We ran rev-vdW-DF2 on an ordered monolayer of the thiol C6H5F9S (R-SH → RS* + H*, R = 1H,1H,2H,2H-perfluorohexyl, H* on a surface anion) on bare GaN(10-10) (2.43 molecules per nm², 2 per cell) (remark: not checked against measurements) and found that its per-molecule reaction energy ΔEr (from the uncoated surface and gaseous reactant, ΔEr < 0 favorable) is -3.11 eV and its areal reaction energy ΔE/A (uncoated surface and gas as reference, ΔE < 0 favorable) is -7.6 eV/nm².
When an ordered monolayer of the silanetriol C11H26O4Si (O-H* + R-Si(OH)3 → O-Si(OH)2R* + H2O, R = 11-hydroxyundecyl) on 4H-SiC (0001) bearing a single OH on each uppermost Si atom (molecules packed at 4.88 per nm², 2 to a cell) is calculated with r2SCAN+rVV10 on rev-vdW-DF2 geometries (remark: not checked against measurements; on the hexagonally stacked one of this polytype's two terraces; the silanes aren't cross-linked), the per-molecule reaction energy ΔEr (from the uncoated surface and gaseous reactant, ΔEr < 0 favorable) is -0.77 eV.
We ran BEEF-vdW on rev-vdW-DF2 geometries on an ordered monolayer of the sulfonic acid C6H6O3S (R-SO3H → RSO3* + ½ H2, R = phenyl) on (111) face of bare rhodium (molecules packed at 4.02 per nm², 2 to a cell) (remark: not checked against measurements) and found that its per-molecule reaction energy ΔEr (from the uncoated surface and gaseous reactant, ΔEr < 0 favorable) is -1.06 eV and its surface work function prior to functionalisation is 5.36 eV.
When an ordered monolayer of the phosphonic acid C12H27O3P (R-PO(OH)2 → RPO3H* + H*, R = dodecyl, H* on a surface anion) on bare tetragonal SrTiO3(001), SrO-ended (molecules packed at 4.95 per nm², 3 to a cell) is calculated with r2SCAN+rVV10 on rev-vdW-DF2 geometries (remark: not checked against measurements), the per-molecule reaction energy ΔEr (from the uncoated surface and gaseous reactant, ΔEr < 0 favorable) is -3.92 eV.
We ran optB88-vdW on rev-vdW-DF2 geometries on an ordered monolayer of the amine C12H27N (R-NH2 → RNH2*, R = dodecyl) on (111) face of bare nickel (molecules packed at 5.5 per nm², 2 to a cell) (remark: not checked against measurements) and found that its per-molecule reaction energy ΔEr (from the uncoated surface and gaseous reactant, ΔEr < 0 favorable) is -2.11 eV.
We ran optB88-vdW on rev-vdW-DF2 geometries on an ordered monolayer of the alcohol C18H38O (R-OH → RO* + ½ H2, R = octadecyl) on (110) face of bare tantalum (molecules packed at 4.35 per nm², 1 to a cell) (remark: not checked against measurements) and found that its per-molecule reaction energy ΔEr (from the uncoated surface and gaseous reactant, ΔEr < 0 favorable) is -4.22 eV.
We ran optB88-vdW on rev-vdW-DF2 geometries on an ordered monolayer of the phosphonic acid C11H23O3P (R-PO(OH)2 → RPO3H* + ½ H2, R = undec-10-enyl) on unmodified TiN (100) surface (molecules packed at 4.48 per nm², 2 to a cell) (remark: not checked against measurements) and found that its per-molecule reaction energy ΔEr (from the uncoated surface and gaseous reactant, ΔEr < 0 favorable) is -4.38 eV.
We ran optB88-vdW on rev-vdW-DF2 geometries on an ordered monolayer of the silanetriol C4H12O3Si (O-H* + R-Si(OH)3 → O-Si(OH)2R* + H2O, R = butyl) on hydroxylated α-Al₂O₃(11̄02) with 4.1 terminal and 4.1 bridging OH per nm² (molecules packed at 4.11 per nm², 1 to a cell) (remark: not checked against measurements; the silanes aren't cross-linked) and found that its per-molecule reaction energy ΔEr (from the uncoated surface and gaseous reactant, ΔEr < 0 favorable) is -2.32 eV.
When an ordered monolayer of the alcohol C10H5F17O (R-OH → RO* + ½ H2, R = 1H,1H,2H,2H-perfluorodecyl) on (110) face of bare tungsten (molecules packed at 3.54 per nm², 1 to a cell) is calculated with rev-vdW-DF2 (remark: not checked against measurements), the per-molecule reaction energy ΔEr (from the uncoated surface and gaseous reactant, ΔEr < 0 favorable) is -2.18 eV, the areal reaction energy ΔE/A (uncoated surface and gas as reference, ΔE < 0 favorable) is -7.7 eV/nm² and the surface work function prior to functionalisation is 5.07 eV.
When an ordered monolayer of the carboxylic acid C12H24O3 (R-COOH → RCOO* + H*, R = 11-hydroxyundecyl, H* on a surface anion) on clean (101) facet of anatase-phase TiO₂ (molecules packed at 3.45 per nm², 2 to a cell) is calculated with optB88-vdW on rev-vdW-DF2 geometries (remark: not checked against measurements), the per-molecule reaction energy ΔEr (from the uncoated surface and gaseous reactant, ΔEr < 0 favorable) is -2.66 eV.
We ran BEEF-vdW on rev-vdW-DF2 geometries on an ordered monolayer of the phosphonic acid C18H39O3P (R-PO(OH)2 → RPO3H* + H*, R = octadecyl, H* on a surface anion) on rutile GeO₂, clean (110) surface (molecules packed at 4.2 per nm², 3 to a cell) (remark: not checked against measurements; sensitive to the slab's thickness; not every molecule is bonded to the surface; protons moved, so the layer isn't quite the equation's product) and found that its per-molecule reaction energy ΔEr (from the uncoated surface and gaseous reactant, ΔEr < 0 favorable) is -2.92 eV.
When an ordered monolayer of the alkyne C10H18 (Ge-H* + R-C≡CH → Ge-CH=CHR*, R = octyl) on (111)-oriented germanium passivated with one hydrogen atom on each topmost atom (molecules packed at 4.81 per nm², 2 to a cell) is calculated with optB88-vdW on rev-vdW-DF2 geometries (remark: not checked against measurements), the per-molecule reaction energy ΔEr (from the uncoated surface and gaseous reactant, ΔEr < 0 favorable) is -2.86 eV.
When an ordered monolayer of the amine C18H39N (R-NH2 → RNH2*, R = octadecyl) on uncoated wurtzite-phase ZnO (101̄0) (molecules packed at 4.47 per nm², 3 to a cell) is calculated with rev-vdW-DF2 (remark: not checked against measurements), the per-molecule reaction energy ΔEr (from the uncoated surface and gaseous reactant, ΔEr < 0 favorable) is -2.73 eV and the areal reaction energy ΔE/A (uncoated surface and gas as reference, ΔE < 0 favorable) is -12.2 eV/nm².
When an ordered monolayer of the thiol C11H25NS (R-SH → RS* + ½ H2, R = 11-aminoundecyl) on (111) face of bare platinum (molecules packed at 5 per nm², 1 to a cell) is calculated with r2SCAN+rVV10 on rev-vdW-DF2 geometries (remark: not checked against measurements), the per-molecule reaction energy ΔEr (from the uncoated surface and gaseous reactant, ΔEr < 0 favorable) is -2.54 eV and the surface work function prior to functionalisation is 5.84 eV.
When an ordered monolayer of the aminosilane C12H29NSi (O-H* + R-SiMe2(NMe2) → O-SiMe2R* + HNMe2, R = octyl) on monoclinic HfO₂(1̄11), hydroxylated with 2.3 singly coordinated (terminal) OH and 2.3 bridging OH per nm² (molecules packed at 2.29 per nm², 1 to a cell) is calculated with BEEF-vdW on rev-vdW-DF2 geometries (remark: not checked against measurements), the per-molecule reaction energy ΔEr (from the uncoated surface and gaseous reactant, ΔEr < 0 favorable) is -1.40 eV.
When an ordered monolayer of the thiol C10H5F17S (R-SH → RS* + ½ H2, R = 1H,1H,2H,2H-perfluorodecyl) on unpassivated tetragonal W₂N(001) slab with the β-Mo₂N structure (molecules packed at 2.18 per nm², 2 to a cell) is calculated with BEEF-vdW on rev-vdW-DF2 geometries (remark: not checked against measurements; the uncoated surface has a lower, rebuilt form), the per-molecule reaction energy ΔEr (from the uncoated surface and gaseous reactant, ΔEr < 0 favorable) is -2.63 eV.
When an ordered monolayer of the phosphonic acid C10H6F17O3P (R-PO(OH)2 → RPO3H* + ½ H2, R = 1H,1H,2H,2H-perfluorodecyl) on bare Re(0001) (2.54 molecules per nm², 1 per cell) is calculated with r2SCAN+rVV10 on rev-vdW-DF2 geometries (remark: not checked against measurements), the per-molecule reaction energy ΔEr (from the uncoated surface and gaseous reactant, ΔEr < 0 favorable) is -3.10 eV and the surface work function prior to functionalisation is 5.17 eV.
We ran optB88-vdW on rev-vdW-DF2 geometries on an ordered monolayer of the alcohol C12H26O (R-OH → RO* + ½ H2, R = dodecyl) on (111) face of bare gold (molecules packed at 4.58 per nm², 1 to a cell) (remark: not checked against measurements; without the herringbone reconstruction) and found that its per-molecule reaction energy ΔEr (from the uncoated surface and gaseous reactant, ΔEr < 0 favorable) is -0.59 eV.
When an ordered monolayer of the sulfonic acid C6H6O3S (R-SO3H → RSO3* + H*, R = phenyl, H* on a surface anion) on bare monoclinic ZrO₂(001) substrate (molecules packed at 3.73 per nm², 1 to a cell) is calculated with BEEF-vdW on rev-vdW-DF2 geometries (remark: not checked against measurements; the surface may rebuild to a lower form; includes a rearrangement of the surface), the per-molecule reaction energy ΔEr (from the uncoated surface and gaseous reactant, ΔEr < 0 favorable) is -2.14 eV.
When an ordered monolayer of the carboxylic acid C7H6O2 (R-COOH → RCOO* + ½ H2, R = phenyl) on (111) face of bare iridium (molecules packed at 4.49 per nm², 2 to a cell) is calculated with BEEF-vdW on rev-vdW-DF2 geometries (remark: not checked against measurements; a thicker slab probably binds a little more strongly), the per-molecule reaction energy ΔEr (from the uncoated surface and gaseous reactant, ΔEr < 0 favorable) is -0.63 eV.
When an ordered monolayer of the carboxylic acid C5H10O2 (R-COOH → RCOO* + ½ H2, R = butyl) on (111) face of bare aluminum (molecules packed at 4.15 per nm², 2 to a cell) is calculated with rev-vdW-DF2 (remark: not checked against measurements; a thicker slab binds a little more weakly), the per-molecule reaction energy ΔEr (from the uncoated surface and gaseous reactant, ΔEr < 0 favorable) is -2.03 eV and the areal reaction energy ΔE/A (uncoated surface and gas as reference, ΔE < 0 favorable) is -8.4 eV/nm².
When an ordered monolayer of the phosphonic acid C7H9O3P (R-PO(OH)2 → RPO3H* + H*, R = benzyl, H* on a surface anion) on unmodified AlN (101̄0) surface (molecules packed at 4.32 per nm², 2 to a cell) is calculated with rev-vdW-DF2 (remark: not checked against measurements; protons moved, so the layer isn't quite the equation's product; the molecules pull a cation off the surface, and may etch it), the per-molecule reaction energy ΔEr (from the uncoated surface and gaseous reactant, ΔEr < 0 favorable) is -5.91 eV and the areal reaction energy ΔE/A (uncoated surface and gas as reference, ΔE < 0 favorable) is -25.5 eV/nm².
We ran BEEF-vdW on rev-vdW-DF2 geometries on an ordered monolayer of the phosphonic acid C2H7O3P (R-PO(OH)2 → RPO3H* + ½ H2, R = ethyl) on bare NiAl(110) (3.46 molecules per nm², 2 per cell) (remark: not checked against measurements) and found that its per-molecule reaction energy ΔEr (from the uncoated surface and gaseous reactant, ΔEr < 0 favorable) is -2.08 eV and its surface work function prior to functionalisation is 4.91 eV.
We ran BEEF-vdW on rev-vdW-DF2 geometries on an ordered monolayer of the carboxylic acid C7H6O2 (R-COOH → RCOO* + H*, R = phenyl, H* on a surface anion) on clean hexagonal La₂O₃(0001) (molecules packed at 3.74 per nm², 2 to a cell) (remark: not checked against measurements; includes a rearrangement of the surface) and found that its per-molecule reaction energy ΔEr (from the uncoated surface and gaseous reactant, ΔEr < 0 favorable) is -1.84 eV.